Computed values

crystal & space group & functional & result \\
\hline
Li2PtSb & F-43m & r2SCAN & a-axis length 6.310 Å; density 8.744 g/cc; mean NN distance 2.732 Å \\
La3Y3Bi3Te2Se & Cm & HISS & computed energy band gap 0.00 eV \\